Computed values

1. C34H38N4O2 (P-1): r²SCAN+rVV10 E_f -0.06 eV atom⁻¹
2. FrMo3O8 (P-3m1): DFT-HSE06 computed band gap 2.22 eV
3. Ba2RhN2 (I4/mmm): DFT-r2SCAN spontaneous magnetization 0.10 T, spin polarization of the density of states at the Fermi level 100 %
4. NaAg2GeF8 (P2/m): r²SCAN+rVV10 computed minimum direct energy gap 0.63 eV
5. LaScRuGe2 (I-4m2): DFT-r2SCAN V_zz at the La nucleus -1.70 ×10²¹ V/m², asymmetry parameter η of the La EFG tensor 0.00, magnitude of the La quadrupole coupling constant 8.45 MHz, position of the highest-frequency peak in the lanthanum NQR spectrum 1.81 MHz, V_zz at the Sc nucleus 1.38 ×10²¹ V/m², asymmetry parameter η of the Sc EFG tensor 0.00
6. RbHgTe (Imm2): r²SCAN+rVV10 g(E_F) 0.021 per eV per atom
7. Co2Ni13 (P-1): DFT-r2SCAN E_f 0.00 eV atom⁻¹
8. Y2BiSb (R-3m): r²SCAN+rVV10 N_4d(E_F) of Y in states/(eV·Y atom) 0.14, N_6s(E_F) of Bi in states/(eV·Bi atom) 0.00, N_6p(E_F) of Bi in states/(eV·Bi atom) 0.093, N_5s(E_F) of Sb in states/(eV·Sb atom) 0.00, N_5p(E_F) of Sb in states/(eV·Sb atom) 0.077